First-principles data

The band of the Si-O stretch of OH bonded to Si (mixed with the bend of OH bonded to Si; motion of the slab's own bonds; 3 modes per cell) at the reacting site before the step Hf-O-H* + ZrCl4 → Hf-O-ZrCl3* + HCl (earlier: HfCl4 binds at O-H and loses Cl as HCl, then H2O replaces the grafted group's Cl with OH, releasing HCl (three times)) on α-cristobalite SiO2(101) surface with 4.9 single silanol groups per nm² (cell covering 1.6 square nanometres) was studied in rev-vdW-DF2 (remark: such values missed their lab check in r2SCAN+rVV10), where its mean harmonic wavenumber weighted by IR intensity equals 911 cm⁻¹. Within r2SCAN+rVV10, the band of the antisymmetric deformation of CH3 bonded to Si (6 modes per cell) at the reacting site after the step O-H* + SiMe3(NMe2) → O-SiMe3* + HNMe2 on Si(100)-(2×1) surface made up of H–Si–Si–OH dimers with all OH groups on one side of the row (cell covering 1.2 square nanometres) (remark: the product may have lower forms) is found to have a mean harmonic wavenumber weighted by IR intensity of 1445 cm⁻¹ and a harmonic frequency of the deuterated isotopologue (D replacing H) of 1043 cm⁻¹.